Crystal & Space group & Functional & Mean separation ⟨d⟩ between calcium and its 9 closest neighbors [Å] \\
\hline
Ca$_2$O$_{10}$Ru$_3$ & C2/m & r2SCAN meta-GGA & 2.622 \\
SrCa5V4O14 & Amm2 & r2SCAN meta-GGA & 2.606 \\
Ca$_2$FeO$_8$PtSr$_2$ & Amm2 & r2SCAN meta-GGA & 2.634 \\